Crystal; Symmetry; Method; Remark; Formation energy referenced to the P21/m phases of WMoTe4 and WPtTe4 [meV atom⁻¹]
W2MoPtTe8 (tungsten molybdenum platinum telluride); Pm; DFT-r2SCAN; doubtful: it includes the strain energy of another functional's geometry; 57.97